- amorphous SiO2 with 4.1 OH/nm², band of the antisymmetric Si-O stretch of O bonded to two Si (one mode per cell) at the reacting site after the step O-H* + SiMe3(OMe) → O-SiMe2(OMe)* + CH4, computational cell 1.5 nm² in area: r²SCAN+rVV10 (remark: such values missed their lab check in r2SCAN+rVV10; one small patch, and a learned potential made the glass; the product may have lower forms) harmonic vibrational wavenumber ν̃ 1122 cm^-1